Computed values

r2SCAN+rVV10 gives the Al(111)/w-Al0.67Sc0.33N(0001)/Al(111) capacitor in short circuit (8 cation planes thick, ordered alloy with zigzag chains of the rarer cation, fcc Al strained to fit the film, abrupt single-domain model, with 1/3 H added for each outermost cation at its top interface, polarized away from the top interface) (remark: not checked against measurements; an electrode reconstructed) a normal component of the zero-field polarization for the geometry of the film's central layers, measured from the centrosymmetric layered hexagonal structure of 107.6 μC/cm2, a D at the film center of 108.1 μC/cm2 and a mid-film strain along the film normal, referenced to bulk with identical in-plane lattice constants of 0.1 %.
B3LYP-D4/C-PCM gives the first intermediate (IM1) of the aqueous SiH2(OH)-Ge(GeH3)3 + HF reaction (Si–Ge cleavage, SiGe cluster model) (3 further explicit waters, etchant at 1 mol/L, associative path; at this point: adduct) a d(Si–Ge) for the bond to the leaving group of 2.423 Å, a silicon–fluorine distance in the new bond of 1.856 Å and an angle between the newly bound group and the leaving group at the reaction center of 88 deg.
PBE0-D3(BJ)//ωB97X-D3(BJ) gives the gas-phase dissociative electron attachment e⁻ + Htriaz → (CH3)2CHNNNH⁻ + iPr (parent molecule: 1,3-diisopropyltriazene) (remark: not checked against measurements) a thermodynamic energy threshold E_thr at 0 K of 1.35 eV.
RPBE + transition-state theory with a kT/h prefactor predicts that a threefold-coordinated Si atom (O_3≡Si•) near the interface of SiO2 on Si(001) (model 2) (2.6 Å into the amorphous SiO2 from interface 1, total charge 0, reaction: Si-H + HCl → Si-Cl + H2) (remark: one path at one site in one model; not checked against measurements) has a log10 of the forward rate constant (s⁻¹) from the ZPE-corrected barrier at 125 °C of -13.1, a log10 of the forward rate constant (s⁻¹) from the ZPE-corrected barrier at 400 °C of -2.3, a log10 of the backward rate constant in s⁻¹, including ZPE correction, at 125 °C of -15.9 and a log10 of the backward rate constant in s⁻¹, including ZPE correction, at 400 °C of -3.9.
ωB97M-V//ωB97X-D3(BJ) predicts that the gas-phase dissociation MoOF3⁻ → MoOF2⁻ + F (remark: not checked against measurements) has an E_diss at 0 K of 5.26 eV.
r2SCAN-D4/SMD//B3LYP-D4 gives Ge–Si bond cleavage in GeH(GeH3)(SiH3)-SiH3 (a cluster model of SiGe) by HF2⁻ in aqueous solution (microsolvated by 3 additional H2O, c(etchant) = 1 mol/L, direct path without an adduct) (remark: this method missed its lab check; ωB97M-V's barriers for Ge and SiGe are far above those from measured etch rates) a Gibbs energy of activation at 25 °C taken as the largest increase from the reactants or any preceding minimum of 167.8 kJ mol⁻¹ and a log₁₀(k_TST/s⁻¹) per bond (25 °C, [etchant] = 1 M) of -16.6.
transition-state theory on ωB97M-V//PBE0-D3(BJ) predicts that the gas-phase reaction Se(OMe)2 + NH3 → Se(NH2)(OMe) + MeOH (remark: not checked against measurements; the barrier from the reactants' complex may be much higher) has a base-10 logarithm of the per-molecule reaction rate in s⁻¹ at 200 °C and p(co-reactant) = 100 Pa of -13.0, a base-10 logarithm of the per-molecule reaction rate in s⁻¹ at 300 °C and p(co-reactant) = 100 Pa of -10.3 and a base-10 logarithm of the per-molecule reaction rate in s⁻¹ at 400 °C and p(co-reactant) = 100 Pa of -8.4.
detailed balance with unit sticking on rev-vdW-DF2 predicts that CH3CH(CH3)CH3 adsorbed on Ru(0001) (remark: this method missed its lab check on binding energies) has a log10 k_des (s⁻¹) at 200 °C of 9.8, a log10 k_des (s⁻¹) at 300 °C of 10.7 and a log10 k_des (s⁻¹) at 400 °C of 11.3.
r2SCAN-D4//ωB97X-D3(BJ) predicts that the gas-phase DEA reaction InClI + e⁻ → InCl + I⁻ (remark: not checked against measurements) has a thermodynamic energy threshold E_thr at 0 K of -1.97 eV.
HSE06 on r2SCAN geometries predicts that the nearest metal to an H on metal at an O vacancy holding one H (charge +1) in amorphous oxide of Ga and Zn in the atomic ratio 1:1 (remark: such values missed their lab check; a learned potential made the glass; some sites include a lasting rearrangement of the glass) has an absolute ⁶⁷Zn C_Q (mean of 4 sites where that metal is Zn) of 16.9 MHz, a ⁶⁷Zn NMR quadrupolar coupling magnitude abs(C_Q), lowest of 4 Zn sites of 8.5 MHz, a 4-site maximum of the magnitude of C_Q = eQV_zz/h for Zn-67 where the atom in question is Zn of 23.6 MHz and a site-to-site variation in the absolute ⁶⁷Zn quadrupole coupling constant C_Q (1σ, 4 zinc sites) of 6.2 MHz.
r2SCAN+rVV10 predicts that the reaction SiH4(g) → SiH3* + H* (dissociative adsorption) at the two atoms of one dimer (bare As and bare As) on clean GaAs(001)-c(4×4)β (the dimer is the middle one of its block, 1.28 nm² cell) (remark: this method missed its lab check on barriers; other bonds change too) has a reverse reaction barrier of 0.72 eV.
RPBE + defect scattering theory gives antisite Ni on the Al sublattice (NiAl) in Al3Ni in Pnma, orthorhombic (Al site, Wyckoff 4c) (remark: not checked against measurements) an isotropic average of the dilute-limit defect resistivity per at.% of 19.6 μΩ cm per at.%.